{"compound": "ReMoO6", "space_group": "P4/mmm", "method": "GGA-PBEsol", "remark": "doubtful", "energy of formation [eV per atom]": -1.8}
{"compound": "ordered Hf0.5Zr0.5N", "space_group": "P-3m1, No. 164", "system": "P-3m1-ordered, unlike-pair fraction 38%", "method": "GGA-PBE", "energy of formation [eV per atom]": -1.7}
{"compound": "AlB2P3", "space_group": "Cmcm, No. 63", "method": "rev-vdW-DF2", "energy of formation [eV per atom]": 0.1}
{"compound": "ZrS2", "space_group": "Pca2_1, No. 29", "method": "GGA-PBEsol", "energy of formation [eV per atom]": -1.5, "experimental value": "ZrS2 (hexagonal, P-3m1): formation enthalpy = -577.4 kJ/mol (298 K)"}
{"compound": "Cr2F5", "space_group": "C2/c, No. 15", "method": "DFT-LDA", "energy of formation [eV per atom]": -2.6}
{"compound": "GaAlSc2SiO8", "space_group": "Cm, No. 8", "method": "GGA-PBEsol", "energy of formation [eV per atom]": -2.9}
{"compound": "LaAlO3", "space_group": "P3m1", "method": "rSCAN", "energy of formation [eV per atom]": -3.0, "experimental value": "LaAlO3 (perovskite, R-3c): formation enthalpy = -1801.6 kJ/mol, or -3.7345 eV/atom (298 K)"}
{"compound": "ordered Cd0.5Hg0.5Se", "space_group": "P3m1, No. 156", "method": "r2SCAN+SOC", "remark": "doubtful: it includes the strain energy of another functional's geometry", "energy of formation [eV per atom]": -0.5}
{"compound": "Sb3B5N8", "space_group": "P3m1, No. 156", "method": "PET-OMat-S (machine-learned potential)", "remark": "doubtful: it includes the strain energy of another functional's geometry", "energy of formation [eV per atom]": 0.2}
{"compound": "Pt6Si2Ge", "space_group": "P-6, No. 174", "method": "GGA-PBEsol", "energy of formation [eV per atom]": -0.6}
{"compound": "Ta5Ge3", "space_group": "I4/mcm, No. 140", "method": "GGA-PBEsol", "energy of formation [eV per atom]": -0.4}
{"compound": "ordered Sn0.25Ge0.375Si0.375", "space_group": "Cm, No. 8", "method": "DFT-LDA", "remark": "doubtful: it includes the strain energy of another functional's geometry", "energy of formation [eV per atom]": 0.1}